Computed values

reactant complex of the gas-phase ligand exchange TiHCpCl2 + BH3 → TiH2CpCl + BH2Cl, calculated as a singlet / ωB97X-D3(BJ) / distance between the B and Cl atoms that become bonded in the reaction: 3.42 Å / B–Cl Mayer BO (bond made in the reaction): 0.02
encounter complex for gas-phase conversion of WH₃Cl₂ and BH₃ into WH₄Cl and BH₂Cl by ligand exchange, doublet state / ωB97X-D3(BJ) (remark: a structure keeps a stray imaginary mode) / distance between the B and Cl atoms that become bonded in the reaction: 3.65 Å / B–Cl Mayer BO (bond made in the reaction): 0.00